r2SCAN+rVV10 predicts that a KCdGeAs2(010) slab (P-1) (Cd-terminated, with 2 As beneath) has a tensile surface stress averaged over directions of 0.0 N/m. r2SCAN predicts that a DyOs2Si2(101) slab (I4/mmm) (terminated by half a plane of Dy, with Os beneath) has a tensile surface stress averaged over directions of 1.1 N/m. r2SCAN+rVV10 gives a rhombohedral antimony telluride(01-111) slab (terminated by Te (out of SbTe), with Sb (out of SbTe) and Te beneath) a tensile surface stress averaged over directions of 0.1 N/m. r2SCAN predicts that a TiPt8(100) slab (I4/mmm) (terminated by 3 Pt, with TiPt2 beneath) has a tensile surface stress averaged over directions of 3.0 N/m. r2SCAN+U gives the (010) facet of Na2VO(P2O7) (P21/c) (O-terminated, with Na beneath) a tensile surface stress averaged over directions of 0.7 N/m. r2SCAN predicts that a Pt2CuZn(112) slab (I4/mmm) (Pt2CuZn-terminated, with Pt2CuZn beneath) has a tensile surface stress averaged over directions of 2.8 N/m. r2SCAN gives an Y3Cu4Si4(121) slab (Immm) (Cu-terminated, with Si beneath) a tensile surface stress averaged over directions of 1.2 N/m. r2SCAN predicts that the (001) surface of MgNi2O3(O2) (Cmcm) (ending in O over Ni) has a tensile surface stress averaged over directions of 1.6 N/m.